Calculated properties

We ran r2SCAN on monoclinic Al$_{2}$In$_{2}$BP$_{5}$(010) (space group Cm) (film 3.8 angstroms in thickness) and found that its CBM depth below vacuum is 3.74 eV.
When a 2D sheet of rhombohedral ordered In$_{0.5}$Ga$_{0.5}$Se (space group R3m) (number of layers: 4) is calculated with r2SCAN+D4 (remark: doubtful), the CBM depth below vacuum is 4.23 eV.
When a 2D sheet of trigonal germanium diselenide (GeSe$_{2}$) (space group P-3m1) (1 ML) is calculated with r2SCAN, the CBM depth below vacuum is 5.69 eV.
As measured, BaSe (cubic, Fm-3m) has an electron affinity of 0.95 eV (298 K). We ran PBE on rocksalt barium selenide(110) (space group Fm-3m) (film 14.1 angstroms in thickness) and found that its CBM depth below vacuum is 2.19 eV.
When rhombohedral InBP$_{2}$(11-20) (space group R3m) (film 7.3 angstroms in thickness) is calculated with PBEsol, the CBM depth below vacuum is 4.48 eV.
We ran PBEsol on wolframite-type nickel tungstate(001) (film 7.4 angstroms in thickness) and found that its CBM depth below vacuum is 5.98 eV.
When a sheet of Hf2TiSnS8 (space group Cm) (1 layer) is calculated with LDA, the CBM depth below vacuum is 5.88 eV.
When a 2D sheet of monoclinic In$_{4}$Ga$_{2}$TeSe$_{5}$ (space group Cm) (number of layers: 2) is calculated with PBE+D4, the CBM depth below vacuum is 4.51 eV.